Simulation summary

## Mg5Sc6Al [Cmmm], Zn substituting for Mg (next to 6 Mg and 8 Sc), 1 in 15
HSE06 results
substitution energy: -0.53 eV

## Mo2Se3Te [P2/m], freestanding sheet, number of layers: 3
EV93 results
remark: doubtful
electron affinity: 3.72 eV

## Zr4C2AsSe [P-6m2]
r²SCAN+SOC results
density of states within about 0.4 eV of the Fermi level: 0.368 states/eV per atom

## Nb3Hf3B4 [Amm2]
mBEEF results
energy of formation: -0.55 eV/atom

## PtTa, slab cut parallel to the (110) plane, approximately 9 Å in thickness, {11-22}-oriented with respect to the parent hexagonal axes
HSE06 results
density of states within about 0.2 eV of the Fermi level: 0.517 states/eV per atom

## MgTiTa [P4/nmm]
LDA results
energy of formation: 0.06 eV/atom

## Zr3HfO8 [Pm]
rMS-RPBEl results
mean electron mass: 1.08 m_e

## CuAgCo2 [R-3m]
PBEsol results
lowest optical phonon at the zone centre (negative if imaginary): 72.16 cm⁻¹

## Mn4WTi [F-43m], Mg incorporated on the Ti sublattice (Mg_{Ti}), substituted fraction x = 1/4
AM05 results
density of states within about 0.4 eV of the Fermi level: 1.387 states/eV per atom

## rock salt GaN, Sb incorporated on the Ga sublattice (Sb_{Ga}), substituted fraction x = 1/27
DD-r²SCANH results
calculated widest gap near the Fermi level: 1.263 eV
calculated gap between filled and empty levels: 0.664 eV
experiment: undoped GaN (P63mc): band gap 3.36 eV (bulk)

## Sn4Rh3, slab cut parallel to the (100) plane, about 12 Å thick, with nickel in place of the outermost rhodium
PBEsol results
mean distance to the nearest neighbour: 2.570 Å
height between the outermost atoms: 10.68 Å
distance from a replaced site to the nearest atom of the rest of the film: 2.488 Å

## IrSiTe(010) [P2_1/c], slab thickness = 12.5 Å
WC results
remark: doubtful: it includes the strain energy of another functional's geometry
surface energy: 1.60 J/m2

## BiCa2F [P2_1/c]
r²SCAN+SOC results
hole mass (harmonic mean over directions): 0.256 m_e

## SnGeBi4Te8 [Cm], sheet, 1 layer
rev-vdW-DF2 results
remark: doubtful: the gap is so narrow that the bands may be inverted
mean electron mass: 0.09 m_e

## ZrZn3 [Pm-3m], W substituting for Zr, 1 in 8
HSEsol results
density of states within about 0.4 eV of the Fermi level: 0.465 states/eV per atom

## MgHgS2 [I-42d], neutral S interstitial, 40-atom cell
DD-r²SCANH results
calculated widest gap near the Fermi level: 2.415 eV
calculated gap between filled and empty levels: 2.415 eV